formula; system; functional; remark; unsigned ¹¹⁵In QCC (C_Q), avg. of 24 In sites [MHz]; unsigned quadrupolar coupling C_Q of the ¹¹⁵In nucleus, lowest value among 24 sites where the species is In [MHz]; upper end of the range of ¹¹⁵In C_Q magnitudes at 24 indium sites [MHz]; ¹¹⁵In NQCC (C_Q) magnitude scatter (1σ, N = 24 In sites) [MHz]; average absolute ¹¹⁵In quadrupole coupling constant C_Q for the 9 sites where In is bonded to 4 O [MHz]; average absolute ¹¹⁵In quadrupole coupling constant C_Q for the 15 sites where In is bonded to 5 O [MHz]
amorphous InGaZnO4 (a-InGaZnO4); metal atom (of those within 4 Å) whose 1s level changes most at an O vacancy (charge +2); r2SCAN meta-GGA; "such values missed their lab check, which had only other elements; a learned potential made the glass; some sites include a lasting rearrangement of the glass"; 254; 139; 395; 83; 288; 233